First-principles data

a Σ19 (116)[1-10] symmetric tilt bicrystal of bcc Mo with Mn at the grain boundary (substitutional (Mo replaced), solute loading 3.27 atoms per nm²) was studied in r2SCAN + Landauer transport (remark: this method missed its lab check on pure metals' clean boundaries; what a magnetic solute adds depends strongly on the functional; the functionals differ on the solute's moment; may not be converged; the boundary changed form in its last relaxation), where its additional specific resistance due to the solute equals -0.1 fΩ m², its specific resistance equals 0.751 fΩ m², its average reflection probability R equals 48.2 % and its specific Landauer conductance (per unit area) equals 0.6422 ×10¹⁵ S/m².

Mn at the Σ9 (221)[1-10] symmetric tilt grain boundary in fcc Cu (substituting for Cu, 5.21 solute atoms per nm²) was studied in PBEsol + Landauer transport (remark: the same calculation in r2SCAN missed its lab check on pure metals' clean boundaries; what a magnetic solute adds depends strongly on the functional; may not be converged), where its additional specific resistance due to the solute equals 0.138 fΩ m², its specific resistance equals 0.385 fΩ m², its average reflection probability R equals 30.5 % and its specific Landauer conductance (per unit area) equals 0.7930 ×10¹⁵ S/m².

Within r2SCAN + Landauer transport, interstitial O at the Σ7 (321)[-111] symmetric tilt grain boundary in CsCl-type NiAl (solute concentration per unit boundary area: 1.09 nm⁻²) (remark: this method missed its lab check on pure metals' clean boundaries; the solute changed the boundary's structure; may not be converged) is found to have an additional specific resistance due to the solute of -0.093 fΩ m², a specific resistance of 0.647 fΩ m², an average reflection probability R of 40.3 % and a specific Landauer conductance (per unit area) of 0.6230 ×10¹⁵ S/m².

Within LAK + Landauer transport, interstitial C at the Σ3 (111)[1-10] symmetric tilt grain boundary in CsCl-type RuAl (solute concentration per unit boundary area: 3.24 nm⁻²) (remark: the same calculation in r2SCAN missed its lab check on pure metals' clean boundaries; the solute hardly binds there; the solute's site lies off the boundary plane; the functionals differ widely on the added resistance; may not be converged) is found to have an additional specific resistance due to the solute of 0.090 fΩ m², a specific resistance of 1.62 fΩ m², an average reflection probability R of 69.2 % and a specific Landauer conductance (per unit area) of 0.4273 ×10¹⁵ S/m².